Simulation summary

Compound  System  Method  Remark  Result
adsorbate-free Mo(110) surface  ordered monolayer of the thiol C11H24S (R-SH → RS* + ½ H2, R = undecyl), 3.58 molecules per nm², 1 per cell  rev-vdW-DF2  -  no. of gauche bonds in tails 0 per cell; mean number of adsorbate–substrate bonds 3 per molecule; mean d(S_mol–Mo_surf) 2.47 angstrom
adsorbate-free Ru(0001) surface  ordered monolayer of the thiol C11H24S (R-SH → RS* + ½ H2, R = undecyl), 5.29 molecules per nm², 1 per cell  rev-vdW-DF2  -  no. of gauche bonds in tails 0 per cell; mean number of adsorbate–substrate bonds 3 per molecule; mean d(S_mol–Ru_surf) 2.34 angstrom
adsorbate-free Ag(111) surface  ordered monolayer of the phosphonic acid C4H11O3P (R-PO(OH)2 → RPO3H* + ½ H2, R = butyl), 3.47 molecules per nm², 1 per cell  rev-vdW-DF2  -  no. of gauche bonds in tails 0 per cell; mean number of adsorbate–substrate bonds 3 per molecule; mean d(O_mol–Ag_surf) 2.40 angstrom
adsorbate-free Co(0001) surface  ordered monolayer of the sulfonic acid C18H38O3S (R-SO3H → RSO3* + ½ H2, R = octadecyl), 3.17 molecules per nm², 1 per cell  rev-vdW-DF2  -  no. of gauche bonds in tails 0 per cell; mean number of adsorbate–substrate bonds 2 per molecule; mean d(O_mol–Co_surf) 1.99 angstrom
clean TiN(100)  ordered monolayer of the thiol C12H26S (R-SH → RS* + ½ H2, R = dodecyl), 3.2 molecules per nm², 2 per cell  rev-vdW-DF2  -  no. of gauche bonds in tails 0 per cell; mean number of adsorbate–substrate bonds 2 per molecule; mean d(S_mol–Ti_surf) 2.64 angstrom
adsorbate-free Ta(110) surface  ordered monolayer of the phosphonic acid C4H11O3P (R-PO(OH)2 → RPO3H* + ½ H2, R = butyl), 3.72 molecules per nm², 2 per cell  rev-vdW-DF2  -  no. of gauche bonds in tails 0 per cell; mean number of adsorbate–substrate bonds 3 per molecule; mean d(O_mol–Ta_surf) 2.25 angstrom
adsorbate-free W(110) surface  ordered monolayer of the phosphonic acid C8H19O3P (R-PO(OH)2 → RPO3H* + ½ H2, R = octyl), 3.54 molecules per nm², 1 per cell  rev-vdW-DF2  -  no. of gauche bonds in tails 0 per cell; mean number of adsorbate–substrate bonds 2 per molecule; mean d(O_mol–W_surf) 2.14 angstrom
clean Cu₂O(111)  ordered monolayer of the phosphonic acid C18H39O3P (R-PO(OH)2 → RPO3H* + H*, R = octadecyl, H* on a surface anion), 3.23 molecules per nm², 1 per cell  rev-vdW-DF2  a non-stoichiometric surface may be more stable; includes a rearrangement of the surface  no. of gauche bonds in tails 0 per cell; mean number of adsorbate–substrate bonds 1 per molecule; adsorbate–substrate bond distance r(O–Cu) 1.85 angstrom
adsorbate-free Cu(111) surface  ordered monolayer of the thiol C18H38S (R-SH → RS* + ½ H2, R = octadecyl), 3.64 molecules per nm², 1 per cell  rev-vdW-DF2  without the metal adatoms that real thiolates bind  no. of gauche bonds in tails 0 per cell; mean number of adsorbate–substrate bonds 2 per molecule; mean d(S_mol–Cu_surf) 2.29 angstrom
clean α-Al₂O₃(0001) surface  ordered monolayer of the phosphonic acid C18H39O3P (R-PO(OH)2 → RPO3H* + H*, R = octadecyl, H* on a surface anion), 2.56 molecules per nm², 1 per cell  rev-vdW-DF2  protons moved, so the layer isn't quite the equation's product; includes a rearrangement of the surface  no. of gauche bonds in tails 0 per cell; mean number of adsorbate–substrate bonds 3 per molecule; mean d(O_mol–Al_surf) 1.82 angstrom
H-capped Si(111) (every first-layer Si bearing a single H)  ordered monolayer of the alkene C12H7F17 (Si-H* + R-CH=CH2 → Si-CH2CH2R*, R = 1H,1H,2H,2H-perfluorodecyl), 2.23 molecules per nm², 2 per cell  rev-vdW-DF2  -  no. of gauche bonds in tails 0 per cell; mean number of adsorbate–substrate bonds 1 per molecule; mean d(C_mol–Si_surf) 1.92 angstrom
bare Au(111)  ordered monolayer of the thiol C10H5F17S (R-SH → RS* + ½ H2, R = 1H,1H,2H,2H-perfluorodecyl), 3.43 molecules per nm², 1 per cell  rev-vdW-DF2  without the metal adatoms that real thiolates bind; without the herringbone reconstruction  no. of gauche bonds in tails 0 per cell; mean number of adsorbate–substrate bonds 2 per molecule; mean d(S_mol–Au_surf) 2.48 angstrom
Ge(100)-(2×1), with one H on each dimer atom  ordered monolayer of the alkyne C10H18 (Ge-H* + R-C≡CH → Ge-CH=CHR*, R = octyl), 3.13 molecules per nm², 1 per cell  rev-vdW-DF2  -  no. of gauche bonds in tails 0 per cell; mean number of adsorbate–substrate bonds 1 per molecule; adsorbate–substrate bond distance r(C–Ge) 1.96 angstrom
bare m-WO₃(001) surface  ordered monolayer of the phosphonic acid C11H25O4P (R-PO(OH)2 → RPO3H* + H*, R = 11-hydroxyundecyl, H* on a surface anion), 3.69 molecules per nm², 2 per cell  rev-vdW-DF2  protons moved, so the layer isn't quite the equation's product  no. of gauche bonds in tails 0 per cell; mean number of adsorbate–substrate bonds 1 per molecule; mean d(O_mol–W_surf) 2.18 angstrom
silanol-terminated (101) alpha-cristobalite SiO₂ with 4.9 Q³ Si-OH sites per nm²  ordered monolayer of the silanetriol C4H12O3Si (O-H* + R-Si(OH)3 → O-Si(OH)2R* + H2O, R = butyl), 2.45 molecules per nm², 1 per cell  rev-vdW-DF2  the silanes aren't cross-linked  no. of gauche bonds in tails 0 per cell; mean number of adsorbate–substrate bonds 1 per molecule; adsorbate–substrate bond distance r(Si–O) 1.66 angstrom
bare monoclinic HfO2(001)  ordered monolayer of the thiol C12H23F3S (R-SH → RS* + H*, R = 12,12,12-trifluorododecyl, H* on a surface anion), 2.53 molecules per nm², 2 per cell  rev-vdW-DF2  includes a rearrangement of the surface  no. of gauche bonds in tails 0 per cell; mean number of adsorbate–substrate bonds 1.5 per molecule; mean d(S_mol–Hf_surf) 2.79 angstrom